DFT results

| Crystal | Symmetry | System | Theory | Remark | Result |
|---|---|---|---|---|---|
| the gas-phase reaction [InMe2(OiPr)]2 → 2 InMe2(OiPr) | - | - | a collision-limit estimate on PBE0-D3(BJ) | not checked against measurements | upper-limit estimate of log10(k<sub>∞</sub> / s⁻¹) at T = 200 °C -1.5; upper-limit estimate of log10(k<sub>∞</sub> / s⁻¹) at T = 300 °C 2.4; upper-limit estimate of log10(k<sub>∞</sub> / s⁻¹) at T = 400 °C 5.2 |
| reaction Ru(CH3)(Cp)* → Ru(CH3)* + (Cp)* on Ru(0001) | - | - | rev-vdW-DF2 | this method missed its lab check; DFT didn't follow the whole path | activation energy from the adsorbed reactant 0.44 eV |
| amorphous In2O3 | - | In atom (with a share of the trapped electrons; neighbours O at 2.07, 2.11 and 2.16 Å; nearest metal In at 2.80 Å; 1.76 Å from the defect) at an O vacancy (charge 0; the missing O was bonded to 4 In; nearest metals In at 1.8 Å, In at 2.0 Å, In at 2.6 Å, In at 3.0 Å and In at 3.7 Å) | LAK on r²SCAN geometries | such values missed their lab check, which had only other elements; a learned potential made the glass; it may ionize in a larger cell | ¹¹⁵In quadrupolar coupling constant C_Q 226 MHz; quadrupolar asymmetry parameter η<sub>Q</sub> 0.67 |
| an isolated pair of neutral I and Cs atoms | - | lowest electronic state found, relative to the separate atoms | scalar-relativistic r²SCAN | not checked against measurements | E<sub>int</sub> at R = 1.4 Å 85.96 eV; E<sub>int</sub> at R = 1.5 Å 62.00 eV; E<sub>int</sub> at R = 1.6 Å 44.98 eV; E<sub>int</sub> at R = 1.8 Å 23.67 eV; E<sub>int</sub> at R = 2 Å 11.51 eV; E<sub>int</sub> at R = 2.2 Å 4.456 eV |
| interstitial Cl in amorphous In-Ga-Zn oxide (In:Ga:Zn = 1:1:4) | - | at a site where it rests at charge -1 as a chloride ion, with Cl bonded to Zn at 2.39 Å, Zn at 2.46 Å, Zn at 2.66 Å, Fermi level at the conduction band minimum, against ½Cl2 | r2SCAN meta-GGA | a learned potential made the glass; not checked against measurements; one site in one model | formation energy at charge -1 -0.93 eV |
| gas-phase reaction SbH2(SiH3) → SbH2 + SiH3 | - | - | a collision-limit estimate on CCSD(T)//PBE0-D3(BJ) | not checked against measurements | upper-limit estimate of log10(k<sub>∞</sub> / s⁻¹) at T = 200 °C -9.1; upper-limit estimate of log10(k<sub>∞</sub> / s⁻¹) at T = 300 °C -4.5; upper-limit estimate of log10(k<sub>∞</sub> / s⁻¹) at T = 400 °C -1.3 |
| an O vacancy with added N near the interface of amorphous SiO2 on amorphous InGaZnO4 | - | 1.3 Å into the amorphous InGaZnO4 from interface 1 | HISS | one site in one model; the passivant doesn't stay bonded at the defect; includes a wider rearrangement of the stack; an unsure charge correction; the same calculation in HSE06 missed its lab check | E(+4/+3) − E<sub>V</sub>, with E<sub>V</sub> of amorphous InGaZnO<sub>4</sub> 1.87 eV |
| fcc-Ir(111)/bcc-Ta(110) (7 ML)/fcc-Ir(111) junction | - | layers given from bottom to top, coincidence supercell of 6:5:6 surface cells, strain ≤ 0.9%, close-packed directions rotated by 19° then 19° from one crystal to the next, leads in twin orientation | r2SCAN meta-GGA | an idealized interface | interplanar spacing across the interface between Ta and the upper Ir 2.30 Å; min. Ta-Ir bond distance (Ta to top Ir) 2.51 Å |
| monoclinic O<sub>2</sub>Zr | P2<sub>1</sub>/c | H-H pair (H<sub>i</sub>–H<sub>i</sub>), charge -1, spin 1/2, about C1 symmetry, nucleus: O with 4 Zr at 2.15 to 2.28 Å, 2.16 Å from the atom with the most spin | r²SCAN on HSE06 geometries | this charge is never the stable one | C<sub>Q</sub>(¹⁷O) 0.36 MHz; site spin magnetisation (Voronoi-cell integration) 0.065 electrons |
| 4H polytype of SiC (P6₃mc) with germanium substituted for 2.08% of its carbon atoms (1.0×10²¹ dopants per cm³) | - | periodic supercell, dopant charge state q = 0, k site next to 4 Si, undoped r2SCAN cell parameters, site point group 3m, SOC not included | HSE06 on r²SCAN geometries | not checked against measurements; another form is close in energy, and other methods may prefer it | rms electron–defect scattering matrix element of the dopant multiplied by supercell volume Ω, for q = 1.18 Å⁻¹ at 0.00 eV from the conduction band edge 39 eV Å³ |
| Bi-substituted polar orthorhombic HfO<sub>2</sub> with Bi on 6.25% of cation sites and 1.56% of the O sites vacant to compensate it | - | 0 GPa, Hf<sub>30</sub>Bi<sub>2</sub>O<sub>63</sub> quasirandom supercell, single configuration, single domain, 1-axis on the long axis, 3-axis on the polarization vector as defined from cubic fluorite | HSE06 hybrid DFT | not checked against measurements | elastic stiffness coefficient c44 (Voigt notation) 93 GPa; elastic stiffness coefficient c55 (Voigt notation) 79 GPa; elastic stiffness coefficient c66 (Voigt notation) 118 GPa |
| gas-phase reaction Mo(NtBu)2(NMe2)2 + H2O → Mo(NtBu)2(NMe2)(OH) + HNMe2 | - | - | r²SCAN-D4//PBE0-D3(BJ) | not checked against measurements | enthalpy change of the reaction at 298 K -19.5 kJ/mol |
| amorphous InGaZnO4 of low density (5.53 g/cm³) | - | O atom (bonded to 2 In and 1 Ga at 1.79 to 2.10 Å), defect-free, quenched sample 1 | LAK on r²SCAN geometries | such values missed their lab check; a learned potential made the glass | nuclear quadrupole coupling constant C_Q of ¹⁷O 4.18 MHz |
| decomposition of surface-bound SiH<sub>3</sub>OH to surface-bound SiH<sub>2</sub>OH and hydrogen adatom on Mo(111) | - | - | RPBE//rev-vdW-DF2 | it probably has a faster way to split | activation energy from the adsorbed reactant 0.02 eV; apparent activation barrier, referenced to the gas-phase reactant -1.07 eV |
| hexagonal La<sub>2</sub>O<sub>3</sub> | P-3m1 | substitutional Mn on the La site (MnLa), total magnetization (μB): 3 for q = +1, 4 for q = 0, metastable minimum for q = 0 | r2SCAN meta-GGA | one charge is never the lowest (negative U); such values missed their lab check | PL FWHM (0 K, electron capture, initial charge +1) 0.56 eV |
| (0001)-oriented β-Si<sub>3</sub>N<sub>4</sub> with 6.0 NH<sub>2</sub> and 6.0 NH surface species per nm² | - | band of the C-H stretch of CH2 bonded to C and N (the higher in wavenumber of 2 such; 2 modes per cell) at the reacting site after the step N-H* + Hf(NEtMe)4 → N-Hf(NEtMe)3* + HNEtMe, supercell cross-section 1.5 nm² | DFT (PBEsol) | not checked against measurements; the product may have lower forms | IR band intensity per simulation cell (electric field along the surface normal) 4.9 km/mol |
| alpha-Al2O3 | R-3c | C on O's site, charge 0, spin 1, about C2 symmetry, nucleus: C with 4 Al at 1.94 to 2.09 Å, part of the defect and with the most spin | HSE06 hybrid DFT | - | isotropic ¹³C hyperfine coupling constant 19.8 MHz; anisotropic ¹³C HFC A<sub>aniso</sub> (A∥ = A<sub>iso</sub> + 2A_aniso) -34.8 MHz; site spin magnetisation (Voronoi-cell integration) 1.432 electrons; spin-up minus spin-down s occupation in the atom's PAW sphere 0.032 electrons; p-projected spin magnetization within the atom's PAW sphere 0.756 electrons |
| O in place of one Rh atom in the top plane of the Rh(110) surface | - | O relaxes off the site | rev-vdW-DF2 | - | h_O above the clean-surface top atomic plane 0.65 Å; displacement Δr of O from its nominal lattice site 1.79 Å; shortest O–Rh distance 1.85 Å; QTAIM charge of O -0.70 e; largest atomic displacement in the host lattice 0.14 Å |
| Al<sub>2</sub>Au | Fm-3m | slip along [100] on the (001) plane, interplanar spacing 1.50 Å at the slip plane | LDA on r²SCAN geometries | not checked against measurements | unstable stacking energy, atoms relaxed only perpendicular to the fault plane 1409 mJ/m² |
| WF⁺ + F + 2e⁻ channel in electron ionization of gaseous WF<sub>2</sub> | - | - | ωB97M-V//ωB97X-D3(BJ) | not checked against measurements; a ground state's spin is unsure | thermodynamic threshold energy at 0 K 14.58 eV |
| Σ17 (223)[1-10] symmetric tilt grain boundary in fluorite NiSi2 | - | - | r2SCAN meta-GGA | not checked against measurements; a lower structure may exist; may depend on the cell's size | GB energy 0.827 J m⁻²; ΔV/A 0.48 Å |
| pristine RuAl (110) facet | - | surface Al atom (bonded to 6 Ru and 3 Al, and to Ti of the adsorbate; 0.2 Å below the adsorbate-free surface's top heavy atom; one of 2 alike) beside intact adsorbed TiI4, areal coverage of 1.00 per square nanometer | r²SCAN+rVV10 | partly dissociated, with a bond stretched by over 18%; at best metastable, as a reacted form is lower | distance from Al to its nearest bonded Ru neighbour 2.40 Å; d<sub>max</sub>(Al–Ru) 2.60 Å; d<sub>min</sub>(Al–Al) 2.78 Å; longest Al–Al bond length 2.94 Å; bond length between surface Al and adsorbate Ti 2.63 Å |
| amorphous SiO2 with 4.1 OH per nm² | - | reaction O-[C3H9Si]* + HfI4 → O-HfI3* + [C3H9Si]I at a full inhibitor layer of (dimethylamino)trimethylsilane (bound by SiMe3(NMe2) + H* → SiC3H9* + C2H7N; 2.8 per nm²), less one molecule per cell,, 1.45 nm² cell | r²SCAN+rVV10 | not checked against measurements; one patch of a glass that a learned potential made; the slab has a lower form | E(adsorbed products) − E(separated reactants) -0.29 eV; reaction energy between isolated reactants and isolated products -0.40 eV |
| TiO<sub>2</sub> in the rutile structure with Al on 2 of the Ti sites and 1 O site left vacant in 12 formula units | - | lowest-energy config. found, stress = 0, SG Pm, ideal rutile axes a ≤ b | r²SCAN+rVV10 | not checked against measurements; undoped rutile TiO2 comes out much too soft; includes local shifts around the defects | mean Ti polar displacement along the a axis 0.003 Å; polar displacement parallel to b averaged over titanium sites 0.003 Å; mean polar off-centring of titanium along the c axis 0.022 Å |
| Mg | P6<sub>3</sub>/mmc | glide on (0001) with slip vector 1/3[1-100] | RPBE on r²SCAN geometries | not checked against measurements | unstable stacking energy, atoms relaxed only perpendicular to the fault plane 88.6 mJ/m²; generalised stacking fault energy at complete slip, with relaxation restricted to the normal direction 33.6 mJ/m² |
| saturated AlN(10-10) with one Al–NH<sub>2</sub> bond per topmost Al and one N–H bond per topmost N | - | band of the C-H stretch of CH2 bonded to C and N (the 3rd highest in wavenumber of 3 such; 4 modes per cell) at the reacting site after the step N-H* + Hf(NEtMe)4 → N-Hf(NEtMe)3* + HNEtMe, supercell cross-section 0.9 nm² | DFT (PBEsol) | the product may have lower forms | intensity-weighted harmonic frequency ΣI_iω_i/ΣI_i 2815 cm-1 |
| hydroxylated monoclinic HfO2(-111), with 2.3 terminal OH and 2.3 bridging OH per nm² | - | reaction O-H* + Hf(MeCp)2Me(OMe) → O-Hf(MeCp)2Me* + MeOH (first ligand exchange), 1.31 nm² cell | RPBE//r²SCAN+rVV10 | not checked against measurements | pre-reaction adsorption energy, negative when bound 1.46 eV; energy of the separated products relative to the separated reactants 0.90 eV; energy of reaction from isolated reactants to adsorbed products, before any product desorbs 1.38 eV; E<sub>des</sub> of the gaseous product -0.48 eV |
| gas-phase dissociation Y(tBu)Cl2 → YCl2 + tBu | - | - | ωB97M-V//ωB97X-D3(BJ) | not checked against measurements | bond dissociation energy (BDE) at 0 K 2.55 eV |
| reaction RhH(OAc)<sub>2</sub>(g) → RhH(OAc)(g) + OAc(g) | - | - | PBE0-D3(BJ)//ωB97X-D3(BJ) | not checked against measurements | bond dissociation energy (BDE) at 0 K 3.97 eV |
| aqueous reaction with reactants H<sub>2</sub>O and Si(SiH<sub>3</sub>)<sub>4</sub> and products Si(OH)(SiH<sub>3</sub>)<sub>3</sub> and SiH<sub>4</sub> | - | undissociated species, c = 1 mol/L, pure H2O as implicit solvent only | DLPNO-CCSD(T)/CBS//B3LYP-D4 plus ωB97M-V/SMD solvation | checked against only a few measurements | Gibbs free energy of reaction at 25 °C -39.0 kJ/mol |
| interstitial hydrogen near the HfO<sub>2</sub>/Si(001) heterointerface | - | 7.9 Å into the Si from interface 2, the lower (001) face of Si against HfO2, bonded to 2 Si at charge +1, bonded to 1 Si at charge -1 | HSE06 hybrid DFT | one site in one model; this method missed its lab check | isotropic Si-29 hyperfine coupling constant of the atom with the largest spin density, charge state 0 -127.0 MHz |
| acetylacetone (enol) adsorbed on bare Si(100), with buckled dimers (p(2×2)) | - | coverage 0.85 per nm², reacted: split into C5H7O (on Si) and OH (on Si), 1 C-O bond opened | HSE06-D3//r²SCAN+rVV10 | the same calculation in r2SCAN+rVV10 missed its lab check; other products may be lower | reactive adsorption energy from the gas (negative if exothermic) -3.46 eV |